{"compound": "C20H20N6NiO10", "space_group": "P-1", "method": "HSE06 hybrid DFT", "computed band gap Eg [eV]": 2.5}
{"compound": "C10H18", "space_group": "P21/c, monoclinic", "method": "r²SCAN+rVV10", "average QTAIM atomic volume of C [Å3]": 10.1, "average QTAIM atomic volume of H [Å3]": 6.8}
{"compound": "SrC", "space_group": "C2/m, monoclinic", "method": "r²SCAN+rVV10", "elastic tensor component C46 [GPa]": 2.5}
{"compound": "MnSrF4", "space_group": "I4/mcm, tetragonal", "method": "r²SCAN+U shifted to the HSE06 gap", "photon energy hν at the 1 per micron onset of direct absorption [eV]": 6.57, "computed E_onset − Eg [eV]": 1.49, "photon energy hν at the 10 per micron onset of direct absorption [eV]": 6.64, "α at 589 nm (direct transitions only) [per μm]": 0.00, "maximum theoretical PV efficiency for a 0.5-micrometer-thick absorber (direct absorption only) [%]": 0.0}
{"compound": "CdHf", "space_group": "P4/nmm, tetragonal", "method": "r2SCAN meta-GGA", "λ_dip (reflectance) [nm]": 520, "reflectance at the dip [%]": 48}
{"compound": "Al7Au3Dy", "space_group": "R-3c, rhombohedral", "method": "r2SCAN meta-GGA", "lightness (L*)": 81, "redness (a*)": 0.00, "b* value": 0.00, "CIELAB chroma C*": 0.00}
{"compound": "Sc2Ir3Al", "space_group": "P63/mmc", "method": "r2SCAN meta-GGA", "real relative permittivity (n² − k²) at 633 nm": -0.19, "optical dielectric constant (imaginary part, 633 nm)": 19}
{"compound": "Al2CaC2", "space_group": "P-3m1, trigonal", "method": "HSE06 hybrid DFT", "computed band gap Eg [eV]": 1.6}
{"compound": "CuC2O4·3H2O", "space_group": "Pcca, orthorhombic", "method": "r²SCAN+rVV10", "ΔE_hull [meV/atom]": 60, "atomization energy per atom [eV atom⁻¹]": 4.40, "crystal density [g/cc]": 2.21}
{"compound": "AlMnP", "space_group": "Pnma, orthorhombic", "method": "r2SCAN meta-GGA", "average QTAIM atomic volume of Mn [Å3]": 12.1, "average QTAIM atomic volume of Al [Å3]": 7.8, "average QTAIM atomic volume of P [Å3]": 19.5}
{"compound": "LaZn2Ge2", "space_group": "P4/nmm", "method": "r2SCAN meta-GGA", "remark": "metallic, and in good metals electrons carry most of the heat", "K/μ": 2.23, "longitudinal speed of sound [km s⁻¹]": 4.26, "transverse speed of sound [km s⁻¹]": 2.26, "average sound velocity [km s⁻¹]": 2.52, "θ_Debye [K]": 277, "minimum lattice thermal conductivity κ_min [W/(m K)]": 0.66}
{"compound": "NpTl2NaCl6", "space_group": "C2/m, monoclinic", "method": "r²SCAN+U", "net spin moment [Bohr magnetons per atom]": 0.4}
{"compound": "NbSbF10", "space_group": "P-1, triclinic", "method": "r²SCAN+rVV10 shifted to the HSE06 gap", "principal refractive index at 589 nm (30° from b)": 1.50, "refractive index at 589 nm for light polarized at 15° to a": 1.53, "refractive index at 29° from [001] at a wavelength of 589 nm": 1.55}
{"compound": "NiTiGe2", "space_group": "P4/nmm, tetragonal", "method": "r2SCAN meta-GGA", "real relative permittivity (n² − k²) at 633 nm": 4.8, "optical dielectric constant (imaginary part, 633 nm)": 23}
{"compound": "GaZr2Mg", "space_group": "P4/mmm, tetragonal", "method": "r2SCAN meta-GGA", "Im ε_inter at ħω = 0.5 eV": 67, "Im ε_inter at ħω = 0.75 eV": 40, "Im ε_inter at ħω = 1 eV": 24, "Im ε_inter at ħω = 1.25 eV": 19, "Im ε_inter at ħω = 1.5 eV": 18, "Im ε_inter at ħω = 2 eV": 16}
{"compound": "KBe2InF8", "space_group": "C2/m", "method": "r²SCAN shifted to the HSE06 gap", "refractive index along the b axis at 589 nm": 1.37, "refractive index along a* (λ = 589 nm)": 1.37, "index of refraction for c-polarized light (589 nm)": 1.38}
{"compound": "KBBr3", "space_group": "P21/c, monoclinic", "method": "r²SCAN+rVV10", "magnitude of the B quadrupole coupling constant [MHz]": 2.30, "frequency of the uppermost B NQR line [MHz]": 1.15}
{"compound": "Ag5Au6Zn", "space_group": "Cmmm", "method": "r2SCAN meta-GGA", "Im ε_inter at ħω = 3 eV": 7.0, "Im ε_inter at ħω = 5 eV": 4.4}
{"compound": "Al8ScLa3", "space_group": "P3m1, trigonal", "method": "r2SCAN meta-GGA", "modulus of elasticity in shear [GPa]": 47.8, "E [GPa]": 118, "lateral contraction ratio ν": 0.23, "crystal density [g/cc]": 4.37, "bulk modulus (K) [GPa]": 72.7, "elastic anisotropy index Aᵁ": 0.08}
{"compound": "Zn8MgSc3", "space_group": "P3m1, trigonal", "method": "r2SCAN meta-GGA", "plasma frequency ωp [eV]": 3.02, "rms electron group velocity at EF [×10⁵ m/s]": 3.37, "bulk resistivity × electron mean free path [×10⁻¹⁶ Ω m²]": 19.8, "ħω_p,min [eV]": 2.43, "largest principal plasma frequency [eV]": 3.28, "resistivity scaling figure of merit ρλ for the best axis [×10⁻¹⁶ Ω m²]": 17.3}
{"compound": "AuAgRb4As2", "space_group": "C2/m, monoclinic", "method": "r²SCAN+rVV10", "dNN(Au–As) [Å]": 2.51, "dNN(Ag–As) [Å]": 2.53, "dNN(Rb–As) [Å]": 3.51}
{"compound": "RhCo4Sc5", "space_group": "P4/mmm, tetragonal", "method": "r2SCAN meta-GGA", "EFG tensor eigenvalue Vzz for Rh [×10²¹ V/m²]": -1.15, "Rh-site field-gradient asymmetry parameter": 0.00}
{"compound": "Al2VF9", "space_group": "P-3m1", "method": "r²SCAN+U", "effective density of states in the valence band at 300 K [cm^-3]": 1.8e+21, "VB1–VB2 splitting in the spin channel of the VBM [eV]": 0.01, "energy offset to the valence-band maximum of the other spin channel [eV]": 2.97}
{"compound": "YSc2ZrS4", "space_group": "P2/m", "method": "r2SCAN meta-GGA", "average QTAIM atomic volume of Y [Å3]": 14.4, "average QTAIM atomic volume of Sc [Å3]": 10.7, "average QTAIM atomic volume of Zr [Å3]": 15.1, "average QTAIM atomic volume of S [Å3]": 24.3}